Task: estimate the transition-state theory on rev-vdW-DF2//r2SCAN+rVV10 result for the reaction Ru(cymene)(chd) → Ru(chd)* + cymene* (Ru(cymene)(chd) = (1,3-cyclohexadiene)(p-cymene)ruthenium) on clean (111) facet of Pt (1.07 nm² cell, gas at 10 Pa) (remark: this method missed its lab check on sticking probabilities; crowded by its periodic images; from a constrained structure, not a true saddle; its electronic state is in doubt; the adsorbed molecule has a nearly broken bond; with estimated vibrations).
Answer: Arrhenius activation energy for reaction from the adsorbed state (250 °C) 0.60 eV, common logarithm of the forward reaction rate coefficient (per second, from the adsorbed state) at 250 °C 6.8 and log10(r$_{fwd}$ / s⁻¹) per site at 250 °C, reverse reaction neglected 4.1

Task: estimate the transition-state theory on r2SCAN+rVV10 result for the reaction Ru(EtCp)2 → C14H17Ru* + H* (by C-H scission; Ru(EtCp)2 = bis(ethylcyclopentadienyl)ruthenium) at a full inhibitor layer of (dimethylamino)trimethylsilane (bound by SiMe3(NMe2) → SiC5H14N* + ½ H2; 2.0 per nm²) on bare Rh(111) (0.99 nm² cell, gas at 10 Pa) (remark: not checked against measurements; assumes that the H is carried off; crowded by its periodic images; r2SCAN+rVV10's magnetism here may be an artefact; with estimated vibrations).
Answer: common logarithm of the net per-site reaction rate in s⁻¹ at 150 °C, competition from other reactions ignored 0.4, common logarithm of the net per-site reaction rate in s⁻¹ at 250 °C, competition from other reactions ignored 0.1 and common logarithm of the net per-site reaction rate in s⁻¹ at 350 °C, competition from other reactions ignored -0.1

Q: What does optB88-vdW//r2SCAN+rVV10 give for the reaction HfCl4 → HfCl3* + Cl* at a full inhibitor layer of (tert-butyl)(dimethylamino)dimethylsilane (bound by SiMe2(tBu)(NMe2) → SiC8H20N* + ½ H2; 2.0 per nm²) on clean (110) facet of W (1.48 nm² cell) (remark: not checked against measurements; the inhibitors move aside, over an unknown barrier)?
A: The ΔE$_{rxn}$ (separated reactants → adsorbed products) is -0.66 eV.

Q: What does transition-state theory on r2SCAN+rVV10 give for the reaction [CH3O3S]* + Mo(CO)6 → [CH3O3S]Mo(CO)5* + CO at a full inhibitor layer of methanesulfonic acid (bound by MeSO3H → CH3SO3* + ½ H2; 5.6 per nm²), less one molecule per cell, on bare TiN(100) (1.78 nm² cell, gas at 10 Pa) (remark: not checked against measurements; with estimated vibrations)?
A: The common logarithm of k$_{des}$ in s⁻¹ for the volatile product at 250 °C is 8.4 and the log10 of the reaction probability per surface collision at 250 °C is -12.0.

Task: estimate the r2SCAN+rVV10 result for HfCl4 adsorbed on a full inhibitor layer of aniline (bound by aniline → C6H6N* + ½ H2; 3.3 per nm²) on clean (10-10) facet of Ru (0.92 nm² cell) (remark: not checked against measurements; r2SCAN+rVV10's magnetism here may be an artefact).
Answer: adsorption energy of the intact molecule, negative when bound -0.84 eV

Task: estimate the transition-state theory on r2SCAN+rVV10 result for the reaction [C6H5N]H* + AlEt3 → [C6H5N]AlEt2* + C2H6 (AlEt3 = triethylaluminium) at a full inhibitor layer of aniline (bound by aniline → C6H6N* + ½ H2; 5.4 per nm²) on clean (111) facet of Cu (1.48 nm² cell, gas at 10 Pa) (remark: not checked against measurements; a lower path may exist; from a constrained structure, not a true saddle; the final products' energy is unknown; with estimated vibrations).
Answer: common logarithm of the net per-site reaction rate in s⁻¹ at 150 °C, competition from other reactions ignored -54.6, common logarithm of the net per-site reaction rate in s⁻¹ at 250 °C, competition from other reactions ignored -44.5 and common logarithm of the net per-site reaction rate in s⁻¹ at 350 °C, competition from other reactions ignored -37.6

Q: What does transition-state theory on ωB97M-V//r2SCAN+rVV10 give for HfCl4 adsorbed on a full inhibitor layer of trimethoxy(propyl)silane (bound by Si(nPr)(OMe)3 + H* → SiC5H13O2* + CH4O; 2.0 per nm²) on amorphous TiO2 with 4.1 OH per nm² (1.46 nm² cell) (remark: not checked against measurements; it binds more strongly between the inhibitors; one patch of a glass that a learned potential made; with estimated vibrations)?
A: The log10 of the molecular desorption rate constant in s⁻¹ at 150 °C is -2.0, the log10 of the molecular desorption rate constant in s⁻¹ at 250 °C is 1.8 and the log10 of the molecular desorption rate constant in s⁻¹ at 350 °C is 4.4.

Task: estimate the r2SCAN+rVV10 result for the reaction N-H* + RuO4 → N-RuO3(OH)* on 2×1 reconstruction of Si(100) with one NH$_{2}$ and one H coadsorbed on each dimer and NH$_{2}$ at the same end of every dimer in a row (1.18 nm² cell) (remark: this method missed its lab check on barriers).
Answer: transition-state energy relative to the separated reactants 0.30 eV

Task: estimate the rev-vdW-DF2//r2SCAN+rVV10 result for the reaction Hf(NMe2)4 → HfC8H24N4(H)* (in which the surface's O-H bond parts, with what it took from the surface in brackets; Hf(NMe2)4 = tetrakis(dimethylamido)hafnium) at a full inhibitor layer of 1-octanethiol (bound by OctSH + OH* → C8H17S* + H2O; 4.2 per nm²), less one molecule per cell, on OH-terminated amorphous HfO$_{2}$ (6.7 OH nm⁻²) (1.19 nm² cell) (remark: not checked against measurements; one patch of a glass that a learned potential made).
Answer: ΔE$_{rxn}$ (separated reactants → adsorbed products) -1.32 eV

Q: What does transition-state theory on HSE06-D3(BJ)//r2SCAN+rVV10 give for tricarbonyl(trimethylenemethane)ruthenium adsorbed on NH$_{2}$-terminated α-cristobalite SiO$_{2}$(101) (4.9 NH$_{2}$/nm²) (1.63 nm² cell, gas at 10 Pa) (remark: not checked against measurements; the slab has a lower form; the surface is metastable, as it has a lower form)?
A: The log10 of the equilibrium site occupancy (fraction of sites) by the intact molecule at 250 °C, neglecting reactions is -8.0.

Task: estimate the r2SCAN+rVV10 result for the reaction [C2H5O]* + Ru(tmm)(CO)3 → [C2H5O]Ru(tmm)(CO)2* + CO (Ru(tmm)(CO)3 = tricarbonyl(trimethylenemethane)ruthenium) at a full inhibitor layer of ethanol (bound by EtOH + OH* → C2H5O* + H2O; 3.4 per nm²) on amorphous MoO$_{3}$ with 4.1 OH/nm² (model of the native oxide on Mo) (1.46 nm² cell) (remark: not checked against measurements; a structure isn't fully relaxed; one patch of a glass that a learned potential made).
Answer: ΔE$_{rxn}$ (separated reactants → adsorbed products) 1.14 eV

Q: What does transition-state theory on rev-vdW-DF2//r2SCAN+rVV10 give for the reaction MoCl5 → MoCl4* + Cl* at a full inhibitor layer of (dimethylamino)trimethylsilane (bound by SiMe3(NMe2) → SiC5H14N* + ½ H2; 0.9 per nm²) on pristine NiSi(010) in the Pnma setting, where b is the smallest lattice parameter (1.13 nm² cell, gas at 10 Pa) (remark: not checked against measurements; an unconfirmed saddle; the product can fall back, so it assumes a further step that takes 1 s; the slab has a lower form; with estimated vibrations)?
A: The common logarithm of the net per-site reaction rate in s⁻¹ at 250 °C, competition from other reactions ignored is 0.5, the common logarithm of the net per-site reaction rate in s⁻¹ at 400 °C, competition from other reactions ignored is 0.4 and the common logarithm of the net per-site reaction rate in s⁻¹ at 550 °C, competition from other reactions ignored is 0.3.

Task: estimate the transition-state theory on ωB97M-V//r2SCAN+rVV10 result for the reaction Ru(cymene)(chd·H)* + H2 → Ru(chd·H)(H2)* + cymene on β-Si3N4(0001) with 6.0 OH and 6.0 NH per nm², carrying the product of O-H* + Ru(cymene)(chd) → O-Ru(cymene)(chd·H)* (1.50 nm² cell, gas at 10 Pa) (remark: not checked against measurements; a lower path may exist; from a constrained structure, not a true saddle; the slab has a lower form; with estimated vibrations).
Answer: common logarithm of the net per-site reaction rate in s⁻¹ at 150 °C, competition from other reactions ignored -12.9, common logarithm of the net per-site reaction rate in s⁻¹ at 250 °C, competition from other reactions ignored -9.5, common logarithm of the net per-site reaction rate in s⁻¹ at 350 °C, competition from other reactions ignored -7.2 and common logarithm of the net per-site reaction rate in s⁻¹ at 450 °C, competition from other reactions ignored -5.5

Task: estimate the transition-state theory on r2SCAN+rVV10 result for Mo(CO)6 adsorbed on a full inhibitor layer of iodoethane (bound by EtI → C2H5* + I*; 2.6 per nm²) on clean (110) facet of Mo (1.54 nm² cell, gas at 10 Pa) (remark: not checked against measurements; it binds more strongly between the inhibitors; the inhibitors move aside, over an unknown barrier; with estimated vibrations).
Answer: log10 of the equilibrium site occupancy (fraction of sites) by the intact molecule at 250 °C, neglecting reactions -10.0

Q: What does r2SCAN+rVV10 give for HfCl4 adsorbed on a full inhibitor layer of butanethiol (bound by BuSH + OH* → C4H9S* + H2O; 5.5 per nm²) on hydroxylated wurtzite ZnO(0001), with 5.6 bridging OH per nm² (1.44 nm² cell) (remark: not checked against measurements; the polar slab has an unscreened field)?
A: The adsorption energy of the intact molecule, negative when bound is -0.33 eV.

Q: What does transition-state theory on r2SCAN+rVV10 give for the reaction O-H* + Ru(tmm)(CO)3 → O-Ru(CO)3(tmm·H)* (Ru(tmm)(CO)3 = tricarbonyl(trimethylenemethane)ruthenium) at a full inhibitor layer of 3-hexyne (bound by hexyne + H* → C6H11*; 2.8 per nm²) on native oxide of Co metal (wurtzite CoO(0001) model, 5.7 bridging OH groups per nm²) (1.40 nm² cell, gas at 10 Pa) (remark: not checked against measurements; from a constrained structure, not a true saddle; with estimated vibrations)?
A: The Arrhenius activation energy for reaction from the adsorbed state (250 °C) is 3.37 eV, the log10(A / s⁻¹) for the reaction from the adsorbed state at 250 °C is 12.9, the common logarithm of the forward reaction rate coefficient (per second, from the adsorbed state) at 250 °C is -19.5 and the log10 of the reaction probability per surface collision at 250 °C is -34.3.

Task: estimate the transition-state theory on optB88-vdW//r2SCAN+rVV10 result for bis(acetylacetonato)dioxomolybdenum adsorbed on a full inhibitor layer of (dimethylamino)trimethylsilane (bound by SiMe3(NMe2) + H* → SiC3H9* + C2H7N; 2.7 per nm²) on amorphous Al2O3 with 7.2 OH per nm² (1.11 nm² cell, gas at 10 Pa) (remark: not checked against measurements; one patch of a glass that a learned potential made; the slab has a lower form; with estimated vibrations).
Answer: log10 of the equilibrium site occupancy (fraction of sites) by the intact molecule at 250 °C, neglecting reactions -4.2

Q: What does transition-state theory on optB88-vdW//r2SCAN+rVV10 give for tricarbonyl(trimethylenemethane)ruthenium adsorbed on a full inhibitor layer of butylphosphonic acid (bound by BuPO3H2 + OH* → PC4H10O3* + H2O; 4.7 per nm²), less one molecule per cell, on OH-terminated amorphous Ta$_{2}$O$_{5}$ (4.7 OH nm⁻²) (1.27 nm² cell, gas at 10 Pa) (remark: not checked against measurements; one patch of a glass that a learned potential made; the reference layer relaxed to a lower form; the slab has a lower form; with estimated vibrations)?
A: The log10 of the equilibrium site occupancy (fraction of sites) by the intact molecule at 250 °C, neglecting reactions is -5.9.

Q: What does r2SCAN+rVV10 give for the reaction O-H* + MoO2(acac)2 → O-MoO2(acac)* + Hacac (MoO2(acac)2 = bis(acetylacetonato)dioxomolybdenum) on hydroxylated m-ZrO$_{2}$(-111), bridging OH coverage 4.5 nm⁻² (1.33 nm² cell) (remark: not checked against measurements)?
A: The ΔE$_{rxn}$ (separated reactants → adsorbed products) is -2.84 eV, the E(separated products) − E(separated reactants) is -1.94 eV and the byproduct desorption energy, E$_{des}$ is 0.90 eV.

Q: What does transition-state theory on optB88-vdW//r2SCAN+rVV10 give for bis(cyclopentadienyl)ruthenium adsorbed on clean (111) facet of Ir (1.02 nm² cell) (remark: not checked against measurements; crowded by its periodic images; the adsorbed molecule has a nearly broken bond)?
A: The Arrhenius parameter E$_{a}$ of molecular desorption at 250 °C is 1.97 eV, the log10 of the molecular desorption rate constant in s⁻¹ at 150 °C is -5.2, the log10 of the molecular desorption rate constant in s⁻¹ at 250 °C is -0.7, the log10 of the molecular desorption rate constant in s⁻¹ at 350 °C is 2.3 and the log10 of the molecular desorption rate constant in s⁻¹ at 450 °C is 4.5.

Task: estimate the transition-state theory on optB88-vdW//r2SCAN+rVV10 (no better than guessing on published processes) result for the initial uptake of bis(ethylcyclopentadienyl)ruthenium with no inhibitor on disordered RuO2 layer on Ru(0001), with 3.8 OH per nm² (a model of ruthenium's native oxide) versus methylated amorphous SiO2 (a model of SiOCH), with 2.8 Si-CH3 and 1.4 OH per nm² (precursor at 10 Pa) (remark: r2SCAN+rVV10 missed its lab check on sticking probabilities; first steps on ideal surfaces, not a film's selectivity; one patch of a glass that a learned potential made; the slab may have a lower form; this approach missed its lab check on selectivity; uptake on SiOCH may be too high; uptake on oxidised Ru is rough).
Answer: lg of the uptake rate on surface-oxidised Ru relative to that on SiOCH, at 250 °C 13.7

Q: What does transition-state theory on rev-vdW-DF2//r2SCAN+rVV10 give for the reaction O-[C3H9Si]* + MoCl5 → O-MoCl4* + [C3H9Si]Cl at a full inhibitor layer of (dimethylamino)trimethylsilane (bound by SiMe3(NMe2) + H* → SiC3H9* + C2H7N; 2.3 per nm²), less one molecule per cell, on rutile SnO$_{2}$(110) bearing 4.7 on-top (terminal) OH and 4.7 bridging OH per square nanometre (1.29 nm² cell, gas at 10 Pa) (remark: not checked against measurements; a higher saddle may lie on the way; an unconfirmed saddle; sensitive to the slab's thickness; with estimated vibrations)?
A: The common logarithm of the net per-site reaction rate in s⁻¹ at 250 °C, competition from other reactions ignored is -25.0, the common logarithm of the net per-site reaction rate in s⁻¹ at 400 °C, competition from other reactions ignored is -19.6 and the common logarithm of the net per-site reaction rate in s⁻¹ at 550 °C, competition from other reactions ignored is -16.1.

Q: What does r2SCAN+rVV10 give for tetrakis(dimethylamido)hafnium adsorbed on a full inhibitor layer of butylphosphonic acid (bound by BuPO3H2 → PC4H10O3* + ½ H2; 5.4 per nm²), less one molecule per cell, on bare Co(0001) (1.47 nm² cell) (remark: not checked against measurements)?
A: The adsorption energy of the intact molecule, negative when bound is -0.61 eV.

Q: What does transition-state theory on r2SCAN+rVV10 give for H2 adsorbed on a full inhibitor layer of butylphosphonic acid (bound by BuPO3H2 → PC4H10O3* + H*; 3.8 per nm²) on pristine C54-TiSi$_{2}$(001) (1.57 nm² cell, gas at 10 Pa) (remark: this method missed its lab check on layers' densities and losses; may be too slow, as its settled product isn't used; the slab has a lower form)?
A: The log10 of the equilibrium site occupancy (fraction of sites) by the intact molecule at 250 °C, neglecting reactions is -9.0.